Simulation summary

1. ZrVSe4 (space group P2/m), sheet, 2 layers: PBEsol+DMFT theoretical band-gap energy 0.00 eV